Simulation summary

Task: estimate the r²SCAN+rVV10 result for ThSrRb2S4 [P2/m].
Answer: E_f -2.09 eV atom⁻¹

Task: estimate the r2SCAN result for IrLuSr2O6 [P2_1/c].
Answer: nearest-neighbour Ir–O distance 1.96 Å, nearest-neighbour Lu–O distance 2.16 Å and nearest-neighbour Sr–O distance 2.55 Å